First-principles data

Task: estimate the r²SCAN ΔSCF on r²SCAN+rVV10 geometries result for a surface O atom (bonded to Zn, and to Ga of the adsorbate; accepting an H bond from O; 0.6 Å above the adsorbate-free surface's top heavy atom) beside the adsorbed product of the step O-H* + Ga(NMe2)3 → O-Ga(NMe2)2* + HNMe2 on hydroxylated wurtzite ZnO(0001) surface with 5.6 OH per nm² in bridge sites (adsorption density 0.92 nm⁻²) (remark: its lab check passed, but had no case like this; the slab has an unscreened polarization field; the product may have lower forms).
Answer: O 1s final-state shift vs. the substrate line 0.24 eV